Computed values

* YOF(0001) [R-3m] with a Ni3B(010) [Pnma] overlayer: r2SCAN+rVV10 shortest distance across the interface 1.98 angstrom, interface dipole 0.94 eV